Simulation summary

InAl$_2$AsSb$_2$ [I$\bar{4}$m2]
functional: PET-OMAD-S+D3(BJ) (machine-learned potential)
formation enthalpy: -0.08 eV atom⁻¹

CN$_2$V$_2$W [P3m1, #156]
functional: PBE
formation enthalpy: -0.75 eV atom⁻¹

TaNbN [P4/nmm]
functional: PBEsol
formation enthalpy: -0.82 eV atom⁻¹

ZrW3N4 [Pm-3m]
functional: PET-OMAD-S (machine-learned potential)
formation enthalpy: -0.41 eV atom⁻¹

zinc-blende TaN [F-43m]
functional: MACE-MPA-0 (machine-learned potential)
formation enthalpy: -0.86 eV atom⁻¹
measured: TaN (phase not stated): formation enthalpy = -242.62 kJ/mol (298 K)

KSnAs [P6$_3$mc]
functional: PBEsol+D3(BJ)
formation enthalpy: -0.42 eV atom⁻¹

BaSn [Cmcm]
functional: PBEsol
formation enthalpy: -0.76 eV atom⁻¹

Al$_3$N$_2$P [P3m1]
functional: PBE
remark: doubtful: it includes the strain energy of another functional's geometry
formation enthalpy: -0.88 eV atom⁻¹

Sr$_4$Se$_3$O [Pm$\bar{3}$m]
functional: WC
formation enthalpy: -2.05 eV atom⁻¹

ZrWN [P4/nmm]
functional: r²SCAN
formation enthalpy: -0.23 eV atom⁻¹

scheelite CaWO$_4$
functional: RPBE
remark: doubtful: it includes the strain energy of another functional's geometry
formation enthalpy: -2.58 eV atom⁻¹
measured: formation enthalpy = -1645.2 kJ/mol (single crystal, 298 K)

IrS2 [P42/mnm]
functional: LDA
formation enthalpy: -0.36 eV atom⁻¹
measured: IrS2 (Pnma): formation enthalpy = -33 kcal/mol (298 K)

ordered Cs$_{1.5}$Rb$_{0.5}$PdC$_2$ [Cm]
functional: PET-OMAD-S (machine-learned potential)
formation enthalpy: 0.06 eV atom⁻¹

TiW$_2$CN$_2$ [P$\bar{6}$m2]
functional: r²SCAN
formation enthalpy: -0.87 eV atom⁻¹

TiTaC$_2$ [P4/mmm]
functional: PBEsol
formation enthalpy: -0.87 eV atom⁻¹

chalcopyrite LiGaSe$_2$
functional: LDA
formation enthalpy: -0.89 eV atom⁻¹

ZrRuNb2N4 [P-6m2]
functional: LDA
remark: doubtful: it includes the strain energy of another functional's geometry
formation enthalpy: -1.08 eV atom⁻¹

AuAg2In [P-6m2]
functional: PET-OMat-S (machine-learned potential)
formation enthalpy: 0.01 eV atom⁻¹

Zr$_2$InN MAX phase
functional: LDA
remark: doubtful: it includes the strain energy of another functional's geometry
formation enthalpy: -1.34 eV atom⁻¹

ordered Sc$_{0.5}$In$_{0.5}$N [R$\bar{3}$m]
functional: vdW-DF-cx
remark: doubtful: it includes the strain energy of another functional's geometry
formation enthalpy: -1.18 eV atom⁻¹

MoTiC$_2$ [P$\bar{3}$m1]
functional: PW91
remark: doubtful: it includes the strain energy of another functional's geometry
formation enthalpy: -0.25 eV atom⁻¹

LuCdGe [P6$_3$mc]
functional: r²SCAN
remark: doubtful: it includes the strain energy of another functional's geometry
formation enthalpy: -0.38 eV atom⁻¹

Pb$_2$MgSe$_2$Te [I4/mmm]
functional: r²SCAN
formation enthalpy: -0.79 eV atom⁻¹

CaP$_6$ [Pm$\bar{3}$m]
functional: MACE-MPA-0 (machine-learned potential)
formation enthalpy: 0.52 eV atom⁻¹